{"compound": "AgNCO", "space_group": "Cmcm", "system": "chlorine-for-oxygen substitution (ClO), 8.33% Cl substitution", "method": "HISS", "remark": "doubtful", "net μ_spin per cell [μ_B]": 1}
{"compound": "Cr2VScO6", "space_group": "R3", "system": "neutral chromium antisite on the scandium site (Cr(Sc)), 40 atoms per supercell", "method": "DFT (r2SCAN)", "net μ_spin per cell [μ_B]": 13, "largest atomic spin magnetic moment [μ_B]": 2.558}
{"compound": "cotunnite hafnium oxide", "space_group": "Pnma", "system": "indium-for-hafnium substitution (InHf), 1 in every 8 substituted", "method": "OFR2", "remark": "doubtful: the moment doesn't fit the electron count, so bands are partly filled on this k-mesh", "net μ_spin per cell [μ_B]": 0.580, "largest atomic spin magnetic moment [μ_B]": 0.059}
{"compound": "4H-germanium", "system": "molybdenum at a substitutional site (MoGe) (site 2 of 2), 1 in every 32 substituted", "method": "DFT (r2SCAN)", "net μ_spin per cell [μ_B]": 2, "largest atomic spin magnetic moment [μ_B]": 1.538}
{"compound": "2H-BaNiO3", "space_group": "P63/mmc", "system": "Au substituting for Ni, 1 in 6", "method": "WC", "net μ_spin per cell [μ_B]": 1, "largest atomic spin magnetic moment [μ_B]": 0.311}
{"compound": "Ba2GeAs2", "space_group": "P2_1/c", "system": "selenium-for-arsenic substitution (SeAs) (site 2 of 2), 1 in every 16 substituted", "method": "r²SCAN+D3(BJ)", "net μ_spin per cell [μ_B]": 1, "largest atomic spin magnetic moment [μ_B]": 0.111}
{"compound": "ilmenite-type lithium niobate", "system": "mercury-for-lithium substitution (HgLi), 1 in every 8 substituted", "method": "r²SCAN+rVV10", "net μ_spin per cell [μ_B]": 1, "largest atomic spin magnetic moment [μ_B]": 0.205}
{"compound": "NbLi5O5", "space_group": "C2/c", "system": "neutral lithium antisite on the niobium site (LiNb), 44 atoms per supercell", "method": "DFT (PBEsol)", "net μ_spin per cell [μ_B]": 4, "largest atomic spin magnetic moment [μ_B]": 0.829}
{"compound": "Na5PuO6", "space_group": "C2/m", "system": "neutral Pu antisite on the Na site (site 2 of 3), 36-atom host supercell", "method": "LDA+U", "net μ_spin per cell [μ_B]": 10, "largest atomic spin magnetic moment [μ_B]": 3.109}
{"compound": "In6P5As", "space_group": "Pmm2", "system": "neutral phosphorus vacancy (VP) (site 1 of 3), 24 atoms per supercell", "method": "SOGGA", "remark": "doubtful", "net μ_spin per cell [μ_B]": 0.210, "largest atomic spin magnetic moment [μ_B]": 0.019}
{"compound": "Bi2S2Se", "space_group": "Immm", "system": "arsenic-for-selenium substitution (AsSe), 20% As substitution", "method": "PBEsol+D3(BJ)", "net μ_spin per cell [μ_B]": 1, "largest atomic spin magnetic moment [μ_B]": 0.289}
{"compound": "chalcopyrite copper gallium sulfide", "system": "gold-for-gallium substitution (AuGa), 1 in every 8 substituted", "method": "r²SCAN+rVV10", "remark": "doubtful: the moment doesn't fit the electron count, so bands are partly filled on this k-mesh", "net μ_spin per cell [μ_B]": 0.593, "largest atomic spin magnetic moment [μ_B]": 0.046}
{"compound": "2H-copper aluminum oxide", "space_group": "P6_3/mmc", "system": "lead-for-aluminum substitution (PbAl), 12.5% Pb substitution", "method": "DFT (r2SCAN)", "remark": "doubtful", "net μ_spin per cell [μ_B]": 0.128, "largest atomic spin magnetic moment [μ_B]": 0.030}
{"compound": "Al6N5As", "space_group": "R3", "system": "silicon-for-arsenic substitution (SiAs), 1 in every 4 substituted", "method": "DFT (r2SCAN)", "net μ_spin per cell [μ_B]": 1, "largest atomic spin magnetic moment [μ_B]": 0.238}
{"compound": "β-gallium nitride", "system": "neutral native nitrogen interstitial (N(i)), 32 atoms per supercell", "method": "DFT (PBEsol)", "net μ_spin per cell [μ_B]": 1.073, "largest atomic spin magnetic moment [μ_B]": 0.204}
{"compound": "delafossite silver aluminate", "space_group": "R-3m", "system": "molybdenum-for-aluminum substitution (MoAl), 1 in every 7 substituted", "method": "DFT (r2SCAN)", "net μ_spin per cell [μ_B]": 3}
{"compound": "LiFrPo", "space_group": "P4/nmm", "system": "neutral hydrogen interstitial (H(i)), 24 atoms per supercell", "method": "DFT (PBEsol)", "remark": "doubtful: the moment doesn't fit the electron count, so bands are partly filled on this k-mesh", "net μ_spin per cell [μ_B]": 0.811, "largest atomic spin magnetic moment [μ_B]": 0.326}
{"compound": "BeO (beryllium oxide)", "space_group": "Pm-3n", "system": "nitrogen-for-oxygen substitution (NO), 1 in every 24 substituted", "method": "HLE17", "net μ_spin per cell [μ_B]": 1.005, "largest atomic spin magnetic moment [μ_B]": 0.553}
{"compound": "Al6BAs7", "space_group": "R3m", "system": "neutral boron vacancy (VB), 56 atoms per supercell", "method": "r²SCANh", "net μ_spin per cell [μ_B]": 1, "largest atomic spin magnetic moment [μ_B]": 0.078}
{"compound": "CrBiF6", "space_group": "R-3", "system": "neutral chromium vacancy (VCr), 32 atoms per supercell", "method": "DFT (PBEsol)", "net μ_spin per cell [μ_B]": 6, "largest atomic spin magnetic moment [μ_B]": 2.002}
{"compound": "cubic rubidium hexafluorotitanate", "system": "oxygen-for-fluorine substitution (OF), 1 in every 24 substituted", "method": "DFT (r2SCAN)", "net μ_spin per cell [μ_B]": 1, "largest atomic spin magnetic moment [μ_B]": 0.798}
{"compound": "La3Mn2Sb3O14", "space_group": "R-3m", "system": "Cu substituting for Mn (8-fold site), 1 in 4", "method": "DFT (PBEsol)", "net μ_spin per cell [μ_B]": 14, "largest atomic spin magnetic moment [μ_B]": 4.081}
{"compound": "Al2PAs", "space_group": "P-4m2", "system": "Ge substituting for As, 1 in 8", "method": "DFT (PBEsol)", "remark": "doubtful", "net μ_spin per cell [μ_B]": 0.330, "largest atomic spin magnetic moment [μ_B]": 0.078}
{"compound": "Hf3Ba4S10", "space_group": "I4/mmm", "system": "bismuth-for-hafnium substitution (BiHf) (site 2 of 2), 1 in every 6 substituted", "method": "DFT (LDA)", "remark": "doubtful", "net μ_spin per cell [μ_B]": 0.484, "largest atomic spin magnetic moment [μ_B]": 0.040}